Bi6Se4S2Te3 in P-1 by PET-MAD-S 1.6+D3(BJ) (machine-learned potential) (remark: without LO-TO splitting) -> highest zone-center phonon 224 cm⁻¹
Sc3GaO6 in R3 by PBEsol -> formation energy -3.19 eV per atom